Calculated properties

crystal  space group  system  theory  remark  result
cubic SrAg5  F-43m, No. 216  -  HSEsol  -  near-Fermi-level density of states (DOS, window half-width ≈ 0.4 eV) 0.351 states/eV per atom
hexagonal Ti4AuC2As  P-6m2, No. 187  (11-20) face, 7.7 Å thick film  r2SCAN meta-GGA  -  workfunction 3.89 eV
Cd2Zn3Te5  R3m  neutral Cd-on-Te antisite (site 3 of 5), 40-atom cell, from the pure elements  r2SCAN meta-GGA  -  energy of formation 3.22 eV
orthorhombic Ag3PS4  Pmn2_1, No. 31  vanadium on the P site, substituted fraction x = 1/4  DFT-LDA  doubtful: it includes the strain energy of another functional's geometry  energy of substitution -1.55 eV
orthorhombic Ti6CrGa5  Immm, No. 71  (001) face, 6.0 Å thick film  DFT (PBEsol)  doubtful  magnetic moment 0.02 μ_B/atom
VPd2NiGe2  P21/m  (001) surface, 7.2 Å film  r2SCAN meta-GGA  doubtful  surface formation energy 1.51 J/m2
monoclinic HfTiNb4Ga6  C2/m, No. 12  -  WC  doubtful: it includes the strain energy of another functional's geometry  E_form -0.34 eV per atom
rhombohedral Y2TeS  R3m, No. 160  -  r2SCAN meta-GGA  -  unit cell dimension a 4.030 angstrom; unit cell dimension c 21.33 angstrom
Bi3SbSe3Te3  Cm  -  DFT-LDA  -  calculated width of the largest electronic gap close to E_F 0.272 eV; calculated energy separation between the highest filled and lowest empty states 0.272 eV
Zr4NbZn5  P4/mmm  (110) surface, 9.5 Å film  HSEsol  -  near-Fermi-level density of states (DOS, window half-width ≈ 0.2 eV) 0.575 states/eV per atom
tetragonal BaPdSn3  I4mm, No. 107  -  r2SCAN+SOC  doubtful: it includes the strain energy of another functional's geometry  E_form -0.68 eV per atom
K2PdCd2Cl8  C2/m  -  rev-vdW-DF2  doubtful: it includes the strain energy of another functional's geometry  E_form -1.39 eV per atom
Pd3V2S8  -  point defect P_S (3-fold site) in a sheet, 12.5% P doping  DFT (PBEsol)  doubtful: the cells may differ in a second way, such as a distortion that only some of them made, so their differences needn't come from the stated change  calculated width of the largest electronic gap close to E_F 1.240 eV; calculated energy separation between the highest filled and lowest empty states 0.000 eV
tetragonal Ti4Ru5Ga  P4/mmm, No. 123  (110) face, 6.5 Å thick film  r2SCAN meta-GGA  -  average nearest-neighbor distance 2.564 angstrom; vertical distance between the film's topmost and bottommost nuclei 4.742 angstrom; shortest interatomic distance 2.509 angstrom
Hf3TiN4  P4/mmm  -  r2SCAN meta-GGA  -  near-Fermi-level density of states (DOS, window half-width ≈ 0.4 eV) 0.354 states/eV per atom
RuCoNi2  R-3m  (11-20) surface, 5.1 Å film  HSE06 hybrid DFT  doubtful: it includes the strain energy of another functional's geometry  surface formation energy 1.73 J/m2